Simulation summary

Crystal  Case  Theory  Remark  Gibbs energy of the product complex relative to the separated reactants (25 °C) [kJ/mol]
aqueous cleavage of the Si-Si bond of Si(SiH3)(PH2)(OH)-SiH3 (a cluster model of silicon with phosphorus) by F⁻  3 further explicit waters, etchant at 1 mol/L, associative path  DLPNO-CCSD(T)/CBS//B3LYP-D4 plus ωB97M-V/SMD solvation  this method missed its lab check  -59.4